| Crystal | Space group | Case | Method | Remark | ²⁷Al Fermi contact coupling A_iso [MHz] | b(²⁷Al) = (A∥ − A_iso)/2 [MHz] |
|---|---|---|---|---|---|---|
| alpha-Al2O3 | R-3c | Hf on Al's site next to Si on Al's site, charge +1, spin 1/2, about C3 symmetry, nucleus: Al with 6 O at 1.80 to 2.10 Å, 2.94 Å from the atom with the most spin, mean of 3 alike | HSE06 | this charge is never the stable one; the isotropic part lacks core polarization | -3.02 | 0.58 |
| wurtzite AlN | P63mc | Li on Al's site next to Sc on Al's site, charge 0, spin 1, about Cs symmetry, nucleus: Al with 4 N at 1.87 to 1.91 Å, 1.91 Å from the atom with the most spin, mean of 2 alike | HSE06 | the isotropic part lacks core polarization | -11.4 | 0.89 |